Calculated properties

cubic BAs, Sr substituting for B (Sr_B) | HSE06 | distance between Sr and its nearest neighbor As in the +1 charge state: 2.52 Å | off-center displacement of Sr (charge state +1): 0.97 Å | distance between Sr and its nearest neighbor As in the 0 charge state: 2.56 Å | off-center displacement of Sr (charge state 0): 0.95 Å | distance between Sr and its nearest neighbor As in the -1 charge state: 2.61 Å | off-center displacement of Sr (charge state -1): 0.95 Å